First-principles data

Compound; Space group; Case; Functional; Remark; Density of states within about 0.4 eV of the Fermi level [states/eV per atom]
FrGaP; Immm, #71; -; HSE06; -; 0.088
SrCoRuGe₂; I-4m2, #119; Pt-for-Co substitution, 1/5 substitution; r2SCAN+rVV10; -; 0.445
Ti₄AuInN₂; P-6m2, #187; Sn-for-In substitution, 1/4 substitution; r²SCAN; -; 0.491
Nb₃Mo₃CuAl; R3, #146; Pt-for-Cu substitution, 1/4 substitution; vdW-DF3-opt1; -; 1.046
NbNi2Al5; C2/m; Co substituting for Ni, 1 in 8; PBEsol; -; 0.326
ZrRhPdAu; Pmmm, #47; neutral vacancy on the Pd sublattice, supercell size: 32 atoms; r2SCAN+SOC; doubtful: the average over energy may be far from the value at the Fermi level itself, and can even change the other way; 0.359
cubic perovskite BaMoO₃; -; K-for-Ba substitution, 1/8 substitution; HSE06; doubtful; 0.292
Sr2Pt3PdSi4; P-4m2; -; HISS; -; 0.359